{"compound": "Ti3Ge2", "space_group": "P4/mbm", "method": "r2SCAN meta-GGA", "remark": "the magnetic order is undecided", "net magnetic moment [μB per atom]": 0.00}
{"compound": "Ag(111) [Fm-3m]/NaO(10-10) [P-62m] interface", "method": "r2SCAN+rVV10", "remark": "this method failed a lab check: work of separation", "work of separation [J/m²]": 0.835}